Calculated properties

[r²SCAN+rVV10 with HSE06 band edges] Pb (110)/ML h-BN junction: n-SBH = 2.412 eV, p-SBH = 3.209 eV
[r²SCAN+rVV10] TaN (11-20) (P-6m2)/orthorhombic Ag3Sn (100) junction: work of interfacial separation = 2.21 J m-2, shortest interatomic distance across the interface = 2.86 Å, contact potential Vc = -0.21 eV
[r²SCAN+rVV10] Ag (111)/β-NaFeO2-structured LiGaO2 (010) (remark: this method failed a lab check: a work of adhesion's change between two substrates): work of separation (WoS) = 0.92 J m-2, Wad (capped at 2γ_metal) = 0.92 J m-2, contact angle (CA) = 105 °
[r2SCAN] Tl on CdS(000-1): specific interfacial energy = 0.16 J m-2
[r²SCAN+rVV10] P6/mmm YSi2(10-10) on P63/mmc TaS2(0001): work of interfacial separation = 0.78 J m-2, shortest interatomic distance across the interface = 2.30 Å, contact potential Vc = -1.56 eV
[r²SCAN+rVV10 with HSE06 band edges] hexagonal Zr (10-10)/orthorhombic GeAsSe (001) Schottky contact (remark: this method failed a lab check: a barrier's change between two metals on one substrate): n-SBH = 1.12 eV, p-SBH = 1.16 eV
[r²SCAN with HSE06 band edges] VB2/ZnSe (001) (remark: this method failed its lab check): n-SBH = 1.10 eV, p-SBH = 1.19 eV
[r2SCAN] GaN with an a-Ge0.7Si0.3O2 overlayer (remark: a learned potential made the glass): mass density of the insulator = 3.104 g/cc, high-frequency dielectric constant of the insulator = 2.358
[r²SCAN+rVV10 with HSE06 band edges] C2/m HgCdO2(11-1) on P-3m1 La2O3(0001): valence band lineup (HgCdO2 measured from La2O3) = 0.16 eV, conduction band lineup (HgCdO2 measured from La2O3) = -3.27 eV
[r²SCAN with HSE06 band edges] HfSi/ZnO (10-10) (remark: this method failed its lab check): n-SBH = -0.20 eV, p-SBH = 2.70 eV
[r2SCAN] GaN with an a-Er0.6Ga0.4O1.5 overlayer (remark: a learned potential made the glass): mass density of the insulator = 7.359 g/cc, high-frequency dielectric constant of the insulator = 3.579
[r²SCAN+rVV10] Hf (0001)/fluorite-structured BaF2 (111) (remark: this method failed a lab check: a work of adhesion's change between two substrates): work of separation (WoS) = 0.77 J m-2, Wad (capped at 2γ_metal) = 0.77 J m-2, contact angle (CA) = 130 °
[r2SCAN] crystalline Pd3Zr–a-ZrO2 interface, with 2 O/nm² at the interface (remark: a learned potential made the glass; this method failed its lab check): WF_eff = 4.245 eV
[r²SCAN+rVV10 with HSE06 band edges] zinc-blende AgI (110) on a zircon-type HfSiO4 (101) substrate: valence band lineup (AgI measured from HfSiO4) = 1.80 eV, conduction band lineup (AgI measured from HfSiO4) = -3.22 eV
[r²SCAN+rVV10] orthorhombic CrB (010)/tetragonal AlInAs2 (001) [zincblende (100)] junction: shortest interatomic distance across the interface = 2.43 Å, potential step due to the interface dipole = -0.02 eV
[r²SCAN+rVV10 with HSE06 band edges] cubic ZrIr3 (110)/orthorhombic perovskite LaCrO3 (100) Schottky contact (remark: this method failed a lab check: a barrier's change between two metals on one substrate): n-SBH = 2.10 eV, p-SBH = 2.31 eV